Calculated properties

| formula | symmetry | case | method | remark | result | expt. |
|---|---|---|---|---|---|---|
| α-Si$_3$N$_4$ | - | - | PBE+D3 | - | m$_e$* 0.70 m0 | Si3N4 (amorphous): electron mass 0.5 m_e (film, approximate value) |
| ordered Ag$_2$Sb$_{0.75}$As$_{0.25}$ | P4mm, tetragonal | - | SevenNet-l3i5 (machine-learned potential) | - | E$_{form}$ 0.1 eV/atom | - |
| ZrSi$_2$O$_6$ | C2, monoclinic | uniaxial [100] strain of +2% | RPBE | - | volume 16 Å³/atom | - |
| Li$_2$RhInO$_4$ | P$\bar{3}$m1, trigonal | - | AM05 | - | volume 13 Å³/atom | - |
| ordered AlTe$_{0.5}$Se$_{0.5}$ | R3m, rhombohedral | - | vdW-DF-C09 | without LO-TO splitting | maximum zone-center phonon frequency (no LO-TO splitting) 447 1/cm | - |
| Pb$_2$LaVO$_6$ | Pmm2, orthorhombic | - | DFT (PBEsol) | - | density ρ 7.078 g/cc; ⟨d$_{NN}$⟩ 2.017 Å; a-axis length 3.894 Å; unit-cell parameter b 7.582 Å; unit-cell edge length c 5.564 Å; mean bond length between the La site and its 5 nearest neighbours 2.314 Å | - |
| ordered In$_{0.5}$Ga$_{0.5}$N | Cm, monoclinic | (010) biaxial strain, ε = -0.75% | DFT (PBEsol) | - | hole effective mass m$_h$* harmonically averaged over directions 0.195 m0; strain-induced change in total energy 1.469 meV/atom; mean biaxial stress (tension positive) -2.227 GPa | - |
| Li$_2$HfO$_3$ | C2/m, monoclinic | (001) biaxial strain, ε = +2% | DFT (PBE) | - | strain-induced change in total energy 8.308 meV/atom; mean biaxial stress (tension positive) 5.813 GPa | - |